Computed values

an N vacancy near the interface of SiO2 on Si3N4 (model 2), 1.2 Å into the amorphous Si3N4 from interface 2, at a site bonded to 3 Si / hybrid DFT (HSE06) (remark: one site in one model; shallow levels aren't counted; the defect moves or rebonds away from this site) / stable charge with the Fermi level at the VBM of amorphous Si3N4 1 e / stable charge with the Fermi level at the CBM of amorphous Si3N4 -1 e